DFT results

1. orthorhombic Sc3Hf5 (space group Pmm2): DFT (r2SCAN) bulk modulus (K) 85.9 GPa